First-principles data

rev-vdW-DF2 gives the band of the symmetric N-H stretch of NH2 bonded to N and Ru (one mode per cell) at the reacting site after the step O-Ru(EtCp)* + N2H4 → O-Ru(NHNH2)* + EtCpH (earlier: Ru(EtCp)(dmpd) binds at O-H and loses dmpd as Hdmpd; dmpd = 2,4-dimethylpentadienyl) on hydroxylated α-cristobalite SiO$_2$(101) (single silanols, 4.9 OH/nm²) (1.6 nm² per periodic cell) (remark: such values missed their lab check in r2SCAN+rVV10; the product may have lower forms) a harmonic wavenumber of 3283 cm-1.